Computed values

1. atomic H adlayer on Ni/Si-terminated NiSi(111), surface cell area 1.16 nm²: rev-vdW-DF2 φ (coverage 7.8 nm⁻²) 4.88 eV, Bader net charge per adsorbed species (mean) at 7.8/nm² -0.58 e, φ (coverage 13.0 nm⁻²) 4.95 eV, Bader net charge per adsorbed species (mean) at 13.0/nm² -0.48 e, φ (coverage 15.5 nm⁻²) 4.80 eV, Bader net charge per adsorbed species (mean) at 15.5/nm² -0.48 e
2. B at the (21$\bar{3}$1) twin boundary in hcp Ru, minimum-energy interstitial configuration, one solute per 0.93 nm²: DFT (r2SCAN) (remark: this method missed its lab check) segregation energy relative to an interstitial site in bulk Ru (negative = favorable segregation) -2.27 eV
3. F_Ir in IrAl(110) (Al/Ir-terminated, site depth 0.3 Å), F does not stay on-site when relaxed: rev-vdW-DF2 (remark: this method missed its lab check on pure metals) reaction energy for substituting F for Ir, consuming HF(g) and yielding ½ H$_2$(g) and Ir(s) -0.12 eV, ΔE$_{seg}$ (this site minus the equivalent site at 4.4 Å depth) -2.77 eV
4. hydrogenated amorphous SiCN with 39 atomic percent hydrogen (simulated as Si$_{36}$N$_{22}$C$_{28}$H$_{54}$), reaction Si-H + H2S → Si-SH + H2 of one molecule with one Si-H bond, at one 1.49 Å bond picked as typical, with the attacked Si bonded to H at 1.49, N at 1.73, N at 1.78 and C at 1.95 Å, and the leaving H to 1 Si, at the transition state: r2SCAN+rVV10 (remark: the glass is a bond-switching model) atoms-in-molecules (AIM) charge on the Si undergoing attack 2.87 e, Bader charge on the leaving H atom -0.16 e, Bader charge of the sulfur from the molecule -0.50 e, atoms-in-molecules (AIM) net charge of the transferred hydrogen 0.00 e
5. wurtzite GaN containing 4.17 at.% gadolinium relative to total cations, stress-free, Ga$_{46}$Gd$_2$N$_{48}$ SQS supercell, one configuration: DFT (LDA) (remark: not checked against measurements) a-axis lattice constant 3.179 angstrom, lattice constant c 5.168 angstrom
6. [Al(H$_2$O)$_6$]^3+ + H$_2$PO$_2$^- <=> [Al(H$_2$PO$_2$)(H$_2$O)$_5$]^2+ + H$_2$O (aqueous), ligand, in any protonation state: hypophosphite: LC-ωPBE-D3(BJ)/SMD//B3LYP-D4 with no outer waters (remark: the same calculation in ωB97M-V/SMD missed its lab check; the method's mean absolute error on like measurements is 8.8 log units) decadic logarithm of the complexation constant at 25 °C 14.0
7. cubic molybdenum (Mo) (space group Im$\bar{3}$m), Ca_Mo at the unstable stacking fault along the 1/2[1$\bar{1}$1] slip path on (110): DFT (r2SCAN) QTAIM charge of Ca in the site adjacent to the fault plane 1.09 e, nearest-neighbour distance of Ca at the site closest to the fault plane 2.808 angstrom, QTAIM charge of Ca at a site remote from the fault 1.05 e, nearest-neighbor distance of Ca far from the fault 2.808 angstrom, relaxation volume at a bulk-like site far from the fault plane 5.9 Å3
8. bare Cu(111), 1.48 nm² cell: r2SCAN+rVV10 work function Φ 4.94 eV